{"formula": "H/O/TiN(111) with a full O layer on the next-layer N sites and an H:O ratio of 1:3, H sitting on O", "case": "reaction O-H* + Ru(EtCp)2 → O-Ru(EtCp)* + EtCpH (Ru(EtCp)2 = bis(ethylcyclopentadienyl)ruthenium), surface cell area 0.93 nm²", "xc": "r²SCAN+rVV10", "remark": "not checked against measurements", "reaction energy from the separated reactants to the adsorbed products [eV]": 0.57, "ΔE_rxn (separated reactants → separated products) [eV]": 0.97, "E_des of the gaseous product [eV]": 0.40}
{"formula": "Cu(111) (clean surface)", "case": "reaction Hf(NMe2)4 → Hf(NMe2)3* + NMe2* (Hf(NMe2)4 = tetrakis(dimethylamido)hafnium) at a full inhibitor layer of thiophene (bound by thiophene → C4H3S* + ½ H2; 4.7 per nm²), less one molecule per cell,, surface cell area 1.48 nm²", "xc": "rev-vdW-DF2//r²SCAN+rVV10", "remark": "not checked against measurements; a surface atom is drawn up, over an unknown barrier; the inhibitors move aside, over an unknown barrier", "reaction energy from the separated reactants to the adsorbed products [eV]": 1.18}
{"formula": "bare Mo(110)", "case": "reaction MoO2Cl2 → MoO2Cl* + Cl* at a full inhibitor layer of trimethoxy(phenyl)silane (bound by SiPh(OMe)3 → SiC9H13O3* + ½ H2; 1.3 per nm²), less one molecule per cell,, 1.54 nm² cell", "xc": "rev-vdW-DF2//r²SCAN+rVV10", "remark": "not checked against measurements", "reaction energy from the separated reactants to the adsorbed products [eV]": -5.05}
{"formula": "SiH2CH2CHCH2(ads) → SiHCH2CHCH2(ads) + H(ads) on NiSi(111) with mixed Ni/Si termination", "xc": "r²SCAN+rVV10//rev-vdW-DF2", "remark": "not checked against measurements; the surface itself rearranges", "ΔE_rxn (species adsorbed separately) [eV]": -0.76}
{"formula": "hydroxylated bixbyite In2O3(111), with 3.4 bridging OH per nm²", "case": "reaction OH* + CF3COOH → O2CCF3* + H2O (surface group's replacement), 1.78 nm² cell", "xc": "r²SCAN+rVV10", "remark": "not checked against measurements", "reaction energy ΔE, separated reactants → separated products, at the most favorable site found [eV]": -1.20}
{"formula": "a-SiO2 with an OH site density of 4.1 sites/nm²", "case": "reaction [C5H9O2]* + Ru(tmm)(CO)3 → [C5H9O2]Ru(tmm)(CO)2* + CO (Ru(tmm)(CO)3 = tricarbonyl(trimethylenemethane)ruthenium) at a full inhibitor layer of pivalic acid (bound by tBuCOOH + OH* → C5H9O2* + H2O; 2.8 per nm²), less one molecule per cell,, surface cell area 1.45 nm²", "xc": "optB88-vdW//r²SCAN+rVV10", "remark": "not checked against measurements; one patch of a glass that a learned potential made; the slab has a lower form", "reaction energy from the separated reactants to the adsorbed products [eV]": 0.55, "ΔE_rxn (separated reactants → separated products) [eV]": 0.79}
{"formula": "the reaction HI* → H* + I* on Si-terminated TiSi(210) (axes b < c < a)", "xc": "r²SCAN+rVV10//rev-vdW-DF2", "remark": "not checked against measurements", "ΔE_rxn (species adsorbed separately) [eV]": -1.19}
{"formula": "a-HfO2 with an OH site density of 6.7 sites/nm²", "case": "reaction [C4H9S]* + HfCp(NMe2)3 → NMe2* + [C4H9S]Hf(C5H5)(NMe2)2 (HfCp(NMe2)3 = (cyclopentadienyl)tris(dimethylamido)hafnium) at a full inhibitor layer of butanethiol (bound by BuSH + OH* → C4H9S* + H2O; 3.3 per nm²), surface cell area 1.19 nm²", "xc": "ωB97M-V//r²SCAN+rVV10", "remark": "not checked against measurements; one patch of a glass that a learned potential made", "reaction energy from the separated reactants to the adsorbed products [eV]": -0.57, "ΔE_rxn (separated reactants → separated products) [eV]": 0.04}
{"formula": "Ti(0001) whose terrace holds 0.8 Cl atoms per nm²", "case": "etch step *Ti + *Cl → TiCl(g) (the Ti is an adatom, and takes Cl from the terrace), 1.19 nm² supercell", "xc": "RPBE//r²SCAN+rVV10", "remark": "not checked against measurements; its electronic state is in doubt; r2SCAN+rVV10's magnetism here may be an artefact; the open-shell product is less sure", "reaction energy including product desorption [eV]": 3.98, "desorption energy of the volatile product [eV]": 3.90}
{"formula": "Mo(NH2)I* → Mo(NH)I* + H* on the Mo/N-terminated β-Mo2N(001) surface", "xc": "rev-vdW-DF2", "remark": "this method puts whole depositions too far uphill; the program warned about an electronic state", "ΔE_rxn (species adsorbed separately) [eV]": -0.05}
{"formula": "a-Al2O3 with an OH site density of 7.2 sites/nm²", "case": "reaction [C4H9O3P]H* + MoOCl4 → [C4H9O3P]MoOCl3* + HCl at a full inhibitor layer of butylphosphonic acid (bound by BuPO3H2 + OH* → PC4H10O3* + H2O; 5.4 per nm²), surface cell area 1.11 nm²", "xc": "rev-vdW-DF2//r²SCAN+rVV10", "remark": "not checked against measurements; a chelated product may be lower; one patch of a glass that a learned potential made; other bonds change too; the reference layer relaxed to a lower form; the slab has a lower form", "ΔE_rxn (separated reactants → separated products) [eV]": 0.91}
{"formula": "reaction AlCpCl2* → AlCl2* + (Cp)* on Al-terminated γ-TiAl(110)", "xc": "optB88-vdW//rev-vdW-DF2", "remark": "this method puts whole depositions too far uphill", "ΔE_rxn (species adsorbed separately) [eV]": 0.18}